{"compound": "MoVTiHfO8", "space_group": "P2, monoclinic", "method": "DFT-PBEsol", "mean atomic volume [Å³/atom]": 12.1}
{"compound": "ZnMgSe2", "space_group": "P-4m2, tetragonal", "method": "HSE06@PBE", "calculated bandgap energy [eV]": 2.64}
{"compound": "Nb3Ta2HfN6", "space_group": "Pm, monoclinic", "system": "neutral niobium-on-tantalum antisite (Nb_Ta) (site 2 of 2), supercell size: 24 atoms", "method": "DFT-r2SCAN", "DOS near EF (about ±0.4 eV) [states/eV per atom]": 0.262}
{"compound": "B2SbAs", "space_group": "R3m, rhombohedral", "method": "DFT-r2SCAN", "cell length a [angstrom]": 3.560, "lattice parameter c [angstrom]": 34.88, "mass per unit volume [g/cm³]": 5.682, "average nearest-neighbor distance [angstrom]": 2.131, "mean B–neighbor distance (4 nearest neighbors) [angstrom]": 2.181}
{"compound": "TiMoC2", "space_group": "P-6m2, hexagonal", "system": "(11-20) slab, 5.4 Å slab", "method": "DFT-PBE", "remark": "doubtful: it includes the strain energy of another functional's geometry", "γ_surf [J m⁻²]": 2.11}
{"compound": "TiCo2Be", "space_group": "Fm-3m", "method": "DFT-PBE", "remark": "doubtful", "DOS near EF (about ±0.2 eV) [states/eV per atom]": 0.173}
{"compound": "niobium disilicide", "space_group": "P3212, trigonal", "system": "neutral hydrogen interstitial defect (H_i), supercell size: 27 atoms", "method": "DFT-PBEsol", "remark": "doubtful: the average over energy may be far from the value at the Fermi level itself, and can even change the other way", "DOS near EF (about ±0.4 eV) [states/eV per atom]": 0.316}
{"compound": "YSc2InN4", "space_group": "Pmm2", "system": "C substituting for N (site 1 of 4), under +2% of biaxial strain in the (001) plane (on the ordered crystal's own axes), 12.5% C", "method": "DFT-PBEsol", "cell length a [angstrom]": 3.331, "lattice constant b [angstrom]": 4.715, "lattice parameter c [angstrom]": 6.498, "average distance from the dopant site to its 6 nearest neighbors [angstrom]": 2.355, "volume change per atom [%]": 0.570}